Computed values

Crystal & Space group & System & Functional & Remark & Computed bandgap [eV] \\
\hline
MgZnAl4O8 & #8 & +1.5% biaxial strain in the (001) plane, other dimensions held & PBE+D3 & - & 3.27 \\
Y2ScAlN4 & #160 & - & LDA & doubtful: the gap is so narrow that the bands may be crossed or inverted & 0.14 \\
Mg4Zn4S5Se3 & #160 & - & PBEsol & - & 1.75 \\
SiGe3O8 & C2 & - & HSE06@PBE & - & 5.50 \\